Task: estimate the rev-vdW-DF2 result for N/Ti-terminated TiN(100) with adsorbed TiF.
Answer: shortest adsorbate-to-substrate Ti–N bond distance 2.06 angstrom, shortest bond from adsorbate Ti to surface Ti 2.50 angstrom and adsorbate Ti–F bond length 1.82 angstrom

Q: What does r²SCAN+rVV10 give for Ti(NMe2)4 adsorbed on amorphous Si3N4 with 4.3 NH2 and 4.3 NH per nm² (coverage 0.86 per nm², intact) (remark: partly dissociated, with a bond stretched by over 18%; one small patch, and a learned potential made the glass; the surface is metastable, as it has a lower form; a bond of the surface opens)?
A: The shortest Ti(adsorbate)-N(surface) bond length is 2.30 angstrom, the shortest N(adsorbate)-Si(surface) bond length is 1.83 angstrom, the largest change in Ti-N bond length on adsorption is 0.425 angstrom, the largest change in C-N bond length on adsorption is 0.043 angstrom and the largest change in C-H bond length on adsorption is -0.013 angstrom.

Task: estimate the r²SCAN+rVV10 result for TiCl₄ on an AlN(101̄0) slab terminated by one NH₂ per top Al atom and one H per top N atom (not dissociated, surface concentration 1.08E14 cm-2).
Answer: shortest Ti(adsorbate)-N(surface) bond length 2.23 angstrom, closest H···Cl hydrogen-bonding contact, surface N-H as donor 2.46 angstrom and largest change in Ti-Cl bond length on adsorption 0.165 angstrom

Q: What does vdW-DF2 give for TiI₄ on a distorted clean cubic TaN(100) surface (not dissociated, surface concentration 0.65E14 cm-2) (remark: distant slab atoms move, so it may depend on the cell's size; the thin slab distorts; the surface is metastable, as it has a lower form)?
A: The shortest Ti(adsorbate)-N(surface) bond length is 1.92 angstrom.